DFT results

(100)-oriented tetragonal CeCoGe<sub>3</sub> surface (I4mm), 4.3 Å slab
functional: r²SCAN
E<sub>surf</sub>: 1.15 J/m^2

(110)-oriented tetragonal Nb<sub>2</sub>RhCo surface (P4/mmm), 5.9 Å slab
functional: r²SCAN-L
remark: doubtful: it includes the strain energy of another functional's geometry
E<sub>surf</sub>: 2.32 J/m^2

(100)-oriented orthorhombic CsGaBr<sub>4</sub> surface (Pnma), 18.2 Å slab
functional: GGA-PBEsol
E<sub>surf</sub>: 0.07 J/m^2

TaRh2 (Pnma), (001) surface, 8.2 Å film
functional: PET-OMAD-S (machine-learned potential)
E<sub>surf</sub>: 2.44 J/m^2

(100)-oriented tetragonal Ir<sub>3</sub>Zn surface (I4/mmm), 3.8 Å slab
functional: r²SCAN
E<sub>surf</sub>: 2.36 J/m^2

(010)-oriented monoclinic Pb<sub>3</sub>S<sub>2</sub>Se surface (P2<sub>1</sub>/m), 12.0 Å slab
functional: GAM
remark: doubtful: it includes the strain energy of another functional's geometry
E<sub>surf</sub>: 0.11 J/m^2

Mn2Hg5 (P4/mbm), (100) surface, 14.6 Å film
functional: HSE
remark: doubtful: it includes the strain energy of another functional's geometry
E<sub>surf</sub>: 0.45 J/m^2

(11-20)-oriented trigonal CuSnSb surface (P3m1), 6.1 Å slab
functional: GGA-PBEsol
E<sub>surf</sub>: 0.58 J/m^2

(100)-oriented tetragonal MgMnGe surface (P4/nmm), 9.6 Å slab
functional: DFT-LDA
remark: doubtful: it includes the strain energy of another functional's geometry
E<sub>surf</sub>: 1.68 J/m^2

(101)-oriented tetragonal FeRh<sub>4</sub> surface (I4/mmm), 7.9 Å slab
functional: r²SCAN
remark: not the ground state; doubtful
E<sub>surf</sub>: 2.44 J/m^2

(001)-oriented tetragonal BeTl<sub>2</sub>GeTe<sub>4</sub> surface (I-42m), 13.1 Å slab
functional: r²SCAN
E<sub>surf</sub>: 0.51 J/m^2

(110)-oriented tetragonal TaPt surface (P4/mmm), 9.9 Å slab
functional: EAM (force field)
E<sub>surf</sub>: 2.00 J/m^2

(101)-oriented tetragonal ThCl<sub>4</sub> surface (I4<sub>1</sub>/a), 11.5 Å slab
functional: HSE
E<sub>surf</sub>: 0.08 J/m^2

(110)-oriented cubic ScAuZnIn surface (F-43m), 7.0 Å slab
functional: HSE
remark: doubtful: it includes the strain energy of another functional's geometry
E<sub>surf</sub>: 0.96 J/m^2

(101)-oriented tetragonal SrCo<sub>2</sub>Sb<sub>2</sub> surface (I4/mmm), 8.0 Å slab
functional: HISS
remark: doubtful: it includes the strain energy of another functional's geometry
E<sub>surf</sub>: 0.31 J/m^2

CaPtSn (P-62m), (10-10) surface, 6.4 Å film
functional: AM05
remark: doubtful: it includes the strain energy of another functional's geometry
E<sub>surf</sub>: 1.07 J/m^2

(110)-oriented tetragonal VW<sub>2</sub>GeSi<sub>5</sub> surface (I4mm), 6.8 Å slab
functional: r²SCAN+SOC
remark: doubtful: it includes the strain energy of another functional's geometry
E<sub>surf</sub>: 2.23 J/m^2

(10-10)-oriented hexagonal KPbBi surface (P6<sub>3</sub>mc), 12.0 Å slab
functional: PET-OMAD-S (machine-learned potential)
E<sub>surf</sub>: 0.45 J/m^2

(010)-oriented monoclinic Y<sub>2</sub>IrNi surface (P2<sub>1</sub>/m), 6.1 Å slab
functional: PET-OMat-S (machine-learned potential)
E<sub>surf</sub>: 1.29 J/m^2

Rh2Ga5 (C2/c), (001) surface, 10.7 Å film
functional: r²SCAN
remark: doubtful: it includes the strain energy of another functional's geometry
E<sub>surf</sub>: 1.27 J/m^2

MgCdHg3Te5 (Imm2), (010) surface, 9.2 Å film
functional: AM05
remark: doubtful: it includes the strain energy of another functional's geometry
E<sub>surf</sub>: 0.24 J/m^2

Cd4ZnS4Se (Imm2), (100) surface, 8.1 Å film
functional: r²SCAN
E<sub>surf</sub>: 0.43 J/m^2

(001)-oriented tetragonal Hf<sub>2</sub>Sb surface (I4/mmm), 18.9 Å slab
functional: PET-OMat-S (machine-learned potential)
E<sub>surf</sub>: 1.94 J/m^2

(110)-oriented cubic Rh<sub>2</sub>NiGe surface (Fm-3m), 8.3 Å slab
functional: GGA-PBEsol
E<sub>surf</sub>: 1.83 J/m^2

(100)-oriented tetragonal MgPtIn surface (I4mm), 15.6 Å slab
functional: DFT-LDA
remark: doubtful: it includes the strain energy of another functional's geometry
E<sub>surf</sub>: 1.35 J/m^2

FeZn2 (I4/mmm), (110) surface, 3.6 Å film
functional: MACE-MPA-0 (machine-learned potential)
E<sub>surf</sub>: 1.23 J/m^2

(001)-oriented orthorhombic Ca<sub>3</sub>Ir<sub>2</sub>Zn<sub>3</sub> surface (Cmcm), 14.8 Å slab
functional: r²SCAN+SOC
remark: doubtful: it includes the strain energy of another functional's geometry
E<sub>surf</sub>: 0.88 J/m^2

(11-20)-oriented hexagonal Zr<sub>4</sub>GeC<sub>2</sub>S surface (P-6m2), 5.0 Å slab
functional: GGA-PBEsol
E<sub>surf</sub>: 2.29 J/m^2

(100)-oriented orthorhombic Ca<sub>2</sub>CdAsSb surface (Cmc2<sub>1</sub>), 4.4 Å slab
functional: HSE
E<sub>surf</sub>: 0.67 J/m^2

CeRu4Sn6 (I-42m), (001) surface, 4.9 Å film
functional: N12
E<sub>surf</sub>: 1.48 J/m^2

(100)-oriented tetragonal SrCd<sub>2</sub>Ge<sub>2</sub> surface (I4/mmm), 6.7 Å slab
functional: HSE
remark: doubtful: it includes the strain energy of another functional's geometry
E<sub>surf</sub>: 0.73 J/m^2

RhAu8 (I4/mmm), (110) surface, 12.1 Å film
functional: GGA-PBEsol
E<sub>surf</sub>: 1.23 J/m^2